Ca on Al's site next to La on Al's site in α-Al2O3 [R-3c] (charge 0, spin 1/2, about C1 symmetry, nucleus: O with 4 Al at 1.85 to 1.99 Å, 2.58 Å from the atom with the most spin) was studied in DD-PBE0 on HSE06 geometries, where its a$_{iso}$(¹⁷O) equals -2.82 MHz, its anisotropic ¹⁷O hyperfine coupling constant b (A∥ = a + 2b) equals -3.44 MHz, its ¹⁷O quadrupolar coupling constant C$_Q$ equals 2.47 MHz and its atomic spin population (Voronoi partitioning) equals 0.017 electrons.
Within PBEsol on HSE06 geometries, Bi incorporated on the Zr sublattice in baddeleyite (ZrO$_2$) (charge 0, spin 1/2, about C1 symmetry, nucleus: O with 2 Zr at 2.05 to 2.14 Å and 1 Bi at 2.13 Å, 2.13 Å from the atom with the most spin) (remark: this charge is never the stable one) is found to have an a$_{iso}$(¹⁷O) of -34.9 MHz, an anisotropic ¹⁷O hyperfine coupling constant b (A∥ = a + 2b) of -15.6 MHz, a ¹⁷O quadrupolar coupling constant C$_Q$ of -3.80 MHz and an atomic spin population (Voronoi partitioning) of 0.099 electrons.
Lu on Hf's site next to Sn on Hf's site in monoclinic HfO2 [P21/c] (charge 0, spin 1/2, about C1 symmetry, nucleus: O with 3 Hf at 2.04 to 2.13 Å, 2.79 Å from the atom with the most spin) was studied in HSE, where its a$_{iso}$(¹⁷O) equals -3.11 MHz, its anisotropic ¹⁷O hyperfine coupling constant b (A∥ = a + 2b) equals -3.66 MHz, its ¹⁷O quadrupolar coupling constant C$_Q$ equals 0.79 MHz, its η$_Q$ equals 0.72, its atomic spin population (Voronoi partitioning) equals 0.020 electrons and its site-projected net spin of s character (PAW sphere) equals 0.001 electrons.
Within DD-PBE0 on HSE06 geometries, Cr on Hf's site in HfZrO4 [Pc] (polar orthorhombic phase, Hf and Zr in alternate (001) planes, charge +1, spin 1/2, about C1 symmetry, nucleus: O with 1 Cr at 1.94 Å, 2 Zr at 2.17 to 2.30 Å and 1 Hf at 2.41 Å, 1.94 Å from the atom with the most spin) (remark: may be spin-contaminated) is found to have an a$_{iso}$(¹⁷O) of 2.53 MHz, an anisotropic ¹⁷O hyperfine coupling constant b (A∥ = a + 2b) of -5.96 MHz, a ¹⁷O quadrupolar coupling constant C$_Q$ of -3.61 MHz and an atomic spin population (Voronoi partitioning) of -0.004 electrons.
Within r2SCAN on HSE06 geometries, Ca on Ga's site next to Li on Ga's site in β-Ga2O3 [C2/m] (charge -2, spin 1/2, on the Ga site with 4 O at a mean 1.84 Å and the Ga site with 6 O at a mean 2.00 Å, about C1 symmetry, nucleus: O with 3 Ga at 1.84 to 1.96 Å, 2.76 Å from the atom with the most spin) (remark: in a test radical the isotropic part was over 25% off the all-electron value) is found to have an a$_{iso}$(¹⁷O) of -2.75 MHz and an anisotropic ¹⁷O hyperfine coupling constant b (A∥ = a + 2b) of -3.59 MHz.